compound, space group, system, theory, remark, result
CuVSSe, No. 25, +1% (001) biaxial strain, PBEsol, -, mean density of states in a window of roughly ±0.2 eV centred on E_F 0.406 states/eV per atom; ⟨v_F⟩ 2.549 10⁵ m/s; electron spin polarization in an energy window around E_F 99.82 %; maximum site-projected spin moment 1.825 μ_B; strain-induced change in total energy 0.844 meV atom⁻¹; mean in-plane normal stress in the tension-positive convention 0.727 GPa
RuFe₅Pt₂, No. 65, -, PBE, -, mean density of states in a window of roughly ±0.2 eV centred on E_F 1.360 states/eV per atom; electron spin polarization in an energy window around E_F -3.66 %; maximum site-projected spin moment 2.698 μ_B
Cr3C2N, P-62m, +1.6% biaxial strain in the (0001) plane, SCAN, doubtful, mean density of states in a window of roughly ±0.2 eV centred on E_F 0.380 states/eV per atom; strain-induced change in total energy 9.312 meV atom⁻¹; mean in-plane normal stress in the tension-positive convention 11.59 GPa
AlCu, P-6m2, -, PBE, -, mean density of states in a window of roughly ±0.2 eV centred on E_F 0.244 states/eV per atom; ⟨v_F⟩ 8.706 10⁵ m/s
Au₃In₃N₂Sb₂, No. 99, external pressure of 2 GPa, PBEsol, -, mean density of states in a window of roughly ±0.2 eV centred on E_F 0.412 states/eV per atom
Pb₂TiFeO₆, No. 123, -, WC, -, mean density of states in a window of roughly ±0.2 eV centred on E_F 0.161 states/eV per atom; electron spin polarization in an energy window around E_F -46.56 %; maximum site-projected spin moment 2.709 μ_B
HfZr₂Nb₂N₅, No. 107, -, MS2, -, mean density of states in a window of roughly ±0.2 eV centred on E_F 0.346 states/eV per atom
ReTcO₆, No. 123, -, optB88-vdW, -, mean density of states in a window of roughly ±0.2 eV centred on E_F 0.266 states/eV per atom; isotropic shear modulus μ (Hill approximation) 120.5 GPa; VRH-averaged elastic modulus E 307.7 GPa; elastic modulus C11 382.3 GPa; elastic modulus C12 250.6 GPa; elastic modulus C13 50.84 GPa